Formula, Space group, System, Method, Remark, Substitutional energy [eV]
rhombohedral Ni3InC, "R-3m, no. 166", "point defect Cl_C, 1 of 7 replaced", rev-vdW-DF2, doubtful: it includes the strain energy of another functional's geometry, 1.2
trigonal Zr6PdBi2, "P31m, no. 157", "point defect Cd_Bi, 1 of 6 replaced", PBEsol, -, 1.4
monoclinic RuAg2Zn5, "C2/m, no. 12", "point defect Cu_Zn (next to 4 Ru and 8 Zn), 1 of 20 replaced", PBEsol, -, 0.0
MgSiO3 perovskite, -, "point defect As_O (4-fold site), 1 of 24 replaced", PBEsol, -, 10.7
hexagonal ordered ZnS0.75Se0.25, "P6_3mc, no. 186", "point defect Br_Se, 1 of 6 replaced", LDA, doubtful: it includes the strain energy of another functional's geometry, 1.4
tetragonal MgCd2HgSe4, "I-42m, no. 121", "point defect Bi_Mg, 1 of 4 replaced", PET-OMAD-S (machine-learned potential), -, 2.5
tetragonal MoCuAl4, "I4/mmm, no. 139", "point defect Ge_Al, 1 of 16 replaced", HSE06, -, 0.5
rhombohedral GeBi2Te4, "R-3m, no. 166", "point defect Zr_Bi, 1 of 8 replaced", rVV10, -, -1.0
hexagonal Ti6VSb2, "P-62m, no. 189", "point defect Sn_Sb, 1 of 6 replaced", PBEsol, -, 0.5
WMoSeTe3, -, "Bi substituting for Te (site 1 of 3) in a sheet, 1 in 18", revTPSS, doubtful: it includes the strain energy of another functional's geometry, 1.6
NbMo5Pt2, P-4m2, "Zn substituting for Pt, 1 in 8", r2SCAN+SOC, -, 0.6
monoclinic Sn3Pt2S10, "C2/m, no. 12", "point defect Cl_S (site 1 of 5), 1 of 30 replaced", r2SCAN+rVV10, -, 0.1
RbNaMg2P2, P4mm, "Sr substituting for Rb, 1 in 8", SOGGA, doubtful: it includes the strain energy of another functional's geometry, -0.2
cubic Ir7Co, "Fm-3m, no. 225", "point defect Pd_Co, 1 of 4 replaced", r2SCAN, -, 0.7
Pt7Pd, Fm-3m, "Al substituting for Pt (next to 12 Pt), 1 in 28", r2SCAN, -, -3.0
Li8N2Te, I41md, "Se substituting for N, 1 in 8", MS-PBEl, doubtful: it includes the strain energy of another functional's geometry, -0.3
CaBi2ZrO6, R3, "Sn substituting for Bi (site 2 of 2), 1 in 8", PET-OMat-S (machine-learned potential), -, 0.6
monoclinic PdNiAu2Sn4, "P2/m, no. 10", "point defect Al_Sn (6-fold site), 1 of 16 replaced", AM05, doubtful: it includes the strain energy of another functional's geometry, -0.2
monoclinic In7GaAs6Sb2, "Pm, no. 6", "point defect Hg_In (site 6 of 7), 1 of 14 replaced", HSE06, -, 1.3
rhombohedral Ga3VO7, "R3m, no. 160", "point defect Cd_Ga, 1 of 9 replaced", TPSS, doubtful: it includes the strain energy of another functional's geometry, 3.8
hexagonal BaSi4O9, "P-6c2, no. 188", "point defect Nb_Si (6-fold site), 1 of 8 replaced", r2SCAN-L, doubtful: it includes the strain energy of another functional's geometry, 0.7
trigonal WTi2SiC4, "P3m1, no. 156", "point defect Mo_W, 1 of 4 replaced", optB86b-vdW, doubtful: it includes the strain energy of another functional's geometry, -0.2
tetragonal ordered Hg0.5Zn0.5Se, "P-4m2, no. 115", "point defect Al_Zn, 1 of 8 replaced", HSE06, -, 0.5
orthorhombic Hf3Ni4Si4, "Immm, no. 71", "point defect Zr_Hf (6-fold site), 1 of 9 replaced", PET-OMat-S (machine-learned potential), -, -0.3